Simulation summary

We ran DFT (PBEsol) on SnPbZrNbO6 [Imm2] and found that its ρ is 7.253 g/cm3, its average nearest-neighbour interatomic distance is 2.076 Å, its a-axis lattice constant is 5.769 Å, its b-axis length is 5.787 Å, its c-axis lattice parameter is 8.312 Å and its mean distance between the niobium site and the 5 closest atoms is 2.002 Å.
We ran DFT (PBEsol) on Co6MgGe6 [#191] and found that its mean density of states in a window of roughly ±0.4 eV centred on E_F is 0.637 states/eV per atom.